Calculated properties

When an O atom (in HO2; bonded to H and O, and to Zn of the surface) of reacted H2O2 (split into HO2 (on Zn) and H (on O)) on bare amorphous InGaZnO4 (coverage 0.86 per nm²) is calculated with HSE06 ΔSCF on r2SCAN+rVV10 geometries (remark: not checked against measurements; one small patch, and a learned potential made the glass; other products may be lower; less sure, as electrons probably drifted into a level that the hole pulls down), the O 1s XPS chemical shift vs. O bonded to both H and O in the free H<sub>2</sub>O<sub>2</sub> molecule is -0.70 eV.